According to r²SCAN+rVV10, monoclinic Cu3(SeO3)2Br2 (space group C2/m) has a mean on site force constant (Cu) of 197 N/m, a mean on site force constant (Se) of 462 N/m, a mean on site force constant (Br) of 58 N/m and a mean on site force constant (O) of 245 N/m.
At the r²SCAN level, tetragonal Li4SrN2 (lithium strontium nitride) (space group I41/amd) shows a mean on site force constant (Li) of 82 N/m, a mean on site force constant (Sr) of 110 N/m and a mean on site force constant (N) of 129 N/m.
According to r²SCAN, orthorhombic BiAlO3 (bismuth aluminum oxide) (space group Pcca) has a mean on site force constant (Bi) of 229 N/m, a mean on site force constant (Al) of 393 N/m and a mean on site force constant (O) of 221 N/m.
According to r²SCAN, Nd2MgIrO6 (space group P21/c) has a mean on site force constant (Nd) of 192 N/m, a mean on site force constant (Mg) of 183 N/m, a mean on site force constant (Ir) of 621 N/m and a mean on site force constant (O) of 188 N/m.
According to r²SCAN, wurtz-kesterite Li2ZnSnS4 has a mean on site force constant (Li) of 47 N/m, a mean on site force constant (Zn) of 107 N/m, a mean on site force constant (Sn) of 242 N/m and a mean on site force constant (S) of 130 N/m.
According to r²SCAN, tetragonal Fe-Co compound Fe3Co (space group P4/mmm) has a mean on site force constant (Fe) of 194 N/m and a mean on site force constant (Co) of 191 N/m.
At the r²SCAN+U level, monoclinic Ca2ZrWO6 (calcium zirconium tungsten oxide) (space group P21/c) shows a mean on site force constant (Ca) of 114 N/m, a mean on site force constant (Zr) of 368 N/m, a mean on site force constant (W) of 466 N/m and a mean on site force constant (O) of 185 N/m.
According to r²SCAN, triclinic Cu2PdO4 (copper palladium oxide) (space group P-1) has a mean on site force constant (Cu) of 199 N/m, a mean on site force constant (Pd) of 467 N/m and a mean on site force constant (O) of 194 N/m.